With TPSS, we obtain for PtGe<sub>2</sub> (No. 58) a density of states within about 0.4 eV of the Fermi level of 0.374 states/eV per atom.

With PBEsol, we obtain for Sc<sub>4</sub>CuAg<sub>3</sub> (No. 229) a density of states within about 0.4 eV of the Fermi level of 0.982 states/eV per atom, a shear modulus (Hill average) of 33.32 GPa, a Young's modulus (Hill average) of 89.29 GPa, a highest zone-centre vibration of the computed cell of 226.7 cm⁻¹, an energy of mixing from ScAg and ScCu in the Pm-3m structure of 17.58 meV/atom and a Poisson's ratio (Hill average) of 0.340.